First-principles data

Bi2Sb2STe5 in P2/m, 2D sheet, thickness 1 layer by rVV10 → m_e* 0.10 mₑ
Ca3Hf2TiIr3Ga3 in Imm2 by TM → m_e* 0.95 mₑ
CsRbMn2Br6 in P-6m2 by PBEsol (remark: not the ground state) → m_e* 1.30 mₑ
PbZnTe2 in R3m by N12 → m_e* 0.19 mₑ
Bi4Sb2Se9 in C2/m by rev-vdW-DF2 (remark: doubtful: the gap is so narrow that the bands may be inverted) → m_e* 0.11 mₑ
CsRb3Cd2Sn2Te8 in P222 by r2SCAN → m_e* 0.38 mₑ
HfZrS3Se in C2/m, 2D sheet, 5 monolayers by LDA → m_e* 0.36 mₑ
Cd2Zn8Se3S5Te2 in C2 by LDA → m_e* 0.10 mₑ